DFT results

At the r²SCAN level, CaPd₂Zn₄ (space group No. 136) shows an orbital-resolved DOS at EF for Ca 3d (eV⁻¹ per Ca atom) of 0.29, an orbital-resolved DOS at EF for Pd 4d (eV⁻¹ per Pd atom) of 0.13 and an orbital-resolved DOS at EF for Zn 3d (eV⁻¹ per Zn atom) of 0.007.